DFT results

* cubic Ba<sub>2</sub>NiUO<sub>6</sub> (110) surface (space group Fm-3m): r²SCAN+U H adsorption energy at an anion site -0.71 eV
* layered LiCrO<sub>2</sub> (10-14) surface, on: anion: r²SCAN+U H adsorption energy at an anion site 0.41 eV
* cubic MgMo<sub>2</sub>O<sub>4</sub> (110) surface (space group Fd-3m), on: anion: r²SCAN+U H adsorption energy at an anion site -0.44 eV
* pyroxene SrMnGe<sub>2</sub>O<sub>6</sub> (110) surface: r²SCAN+U H adsorption energy at an anion site 0.51 eV
* orthorhombic BiCoO<sub>3</sub> (100) surface (space group Pnma): r²SCAN+U H adsorption energy at an anion site -1.94 eV
* CaBi4O9 (space group P2/c), (111) surface: r2SCAN H adsorption energy at an anion site -1.73 eV
* orthorhombic Mn<sub>2</sub>V<sub>3</sub>O<sub>8</sub> (010) surface (space group Pca2<sub>1</sub>), on: anion: r²SCAN+U H adsorption energy at an anion site -0.73 eV
* Y3VO6 (space group R-3), (01-12) surface, on: anion: r²SCAN+U H adsorption energy at an anion site -0.40 eV
* rhombohedral Ba<sub>4</sub>SnRu<sub>3</sub>O<sub>12</sub> (01-12) surface (space group R-3m), on: anion: r2SCAN H adsorption energy at an anion site -0.80 eV
* perovskite TlCrO<sub>3</sub> (121) surface: r²SCAN+U H adsorption energy at an anion site -1.23 eV
* Sc2Mo3O12 (space group Pbcn), (100) surface: r2SCAN H adsorption energy at an anion site 0.64 eV
* monoclinic Ca<sub>3</sub>V<sub>2</sub>O<sub>8</sub> (11-2) surface (space group C2/m): r²SCAN+U H adsorption energy at an anion site -0.07 eV